Simulation summary

NbMgSrBaO₆ (#216)
functional: r²SCAN
unscreened Drude ħω_p: 1.82 eV
lowest plasmon energy: 1.22 eV
spectral width of the transmission window above the plasmon: 3.27 eV
solar absorptance of an opaque sample: 81 %
visible light transmission (VLT) through a 10 nm film: 98 %
⟨ε2^inter⟩ (800–2500 nm): 2.2

lacunar spinel V₄GaSe₈ (#216)
functional: r²SCAN
imaginary dielectric function ε2 (interband only) at 3 eV: 9.2
imaginary dielectric function ε2 (interband only) at 5 eV: 9.5

In₂YNaBr₆ (#146)
functional: r²SCAN
r²SCAN energy gap without spin-orbit interaction: 3.53 eV

ScBiSe₂ (#166)
functional: r²SCAN+rVV10
remark: metallic, and in good metals electrons carry most of the heat
B/G: 3.17
speed of longitudinal sound waves: 3.61 km s⁻¹
vt: 1.70 km s⁻¹
average sound speed v_avg: 1.92 km s⁻¹
θ_Debye: 190 K
glass limit of κ_lat: 0.43 W/(m·K)

GdKS₂ (#166), recoil-free γ-ray resonance absorption by gadolinium-155
functional: r²SCAN+rVV10
Gd isomer shift relative to the SmPd₃ source: 0.51 mm/s
Mössbauer quadrupole coupling of gadolinium: 2.01 mm/s
main component Vzz of the EFG tensor at Gd: 4.58 ×10²¹ V/m²
(Vxx − Vyy)/Vzz at the Gd site: 0.01

VCr₂ScO₆ (#146)
functional: r²SCAN+U
∂Eg/∂p: -3.2 meV/GPa
calculated band gap volume deformation potential: 0.69 eV
calculated V(∂Eg^dir/∂V): 0.72 eV
d ln M/d ln V: 0.27
B: 217 GPa

Ag₂Te₂Se₅ (#46)
functional: r²SCAN+rVV10
formation enthalpy: 0.01 eV atom⁻¹

Lu₂NBr₃ (#12)
functional: r²SCAN+rVV10
volume per atom: 24.4 Å³/atom

V₂Nb₃Ge₃ (#193)
functional: r²SCAN
magnetic moment at the Nb site: 0.09 Bohr magnetons

C₁₆H₈F₄I₂N₂O₂ (#2)
functional: r²SCAN+rVV10
avg. Bader vol. (C): 9.6 Å^3
avg. Bader vol. (H): 5.8 Å^3
avg. Bader vol. (O): 15.3 Å^3
avg. Bader vol. (N): 9.2 Å^3
avg. Bader vol. (I): 42.9 Å^3
avg. Bader vol. (F): 16.1 Å^3

NbHgCsCl₆ (#149)
functional: HSE06
calculated bandgap energy: 1.60 eV

Np₂BrF₆ (#12)
functional: r²SCAN+U
mean Bader charge on neptunium atoms: 2.59 e
mean Bader charge on bromine atoms: -0.56 e
mean Bader charge on fluorine atoms: -0.77 e

Sr3P2O2S6 (P-3m1)
functional: r²SCAN
B/G: 2.98
speed of longitudinal sound waves: 4.29 km s⁻¹
vt: 2.07 km s⁻¹
average sound speed v_avg: 2.33 km s⁻¹
θ_Debye: 245 K
glass limit of κ_lat: 0.59 W/(m·K)

PbLi₂Rb₂O₄ (#12)
functional: r²SCAN + SOC
spin splitting of the valence band: 0.00 meV
valence-band spin-splitting coefficient α: 0.00 eV Å
spin-orbit-induced spin splitting in the conduction band: 0.00 meV
conduction band spin splitting parameter αc: 0.00 eV Å

ZnCu₃F₇ (#160)
functional: r²SCAN+U
N_3d(EF) of Cu in states/(eV·Cu atom): 1.05
N_3d(EF) of Zn in states/(eV·Zn atom): 0.007
N_2p(EF) of F in states/(eV·F atom): 0.066

CsLi2P (Pmmn)
functional: r²SCAN + SOC
spin splitting of the valence band: 0.00 meV
valence-band spin-splitting coefficient α: 0.00 eV Å
spin-orbit-induced spin splitting in the conduction band: 0.00 meV
conduction band spin splitting parameter αc: 0.00 eV Å